DFT results

We ran SevenNet-l3i5 (machine-learned potential) on VMoReSe$_{5}$Te [Cm, no. 8] (remark: doubtful: it includes the strain energy of another functional's geometry) and found that its enthalpy of mixing ΔH$_{mix}$ from the Cm end members Mo$_{2}$VSe$_{5}$Te and Re$_{2}$VSe$_{5}$Te is 15.97 meV atom⁻¹.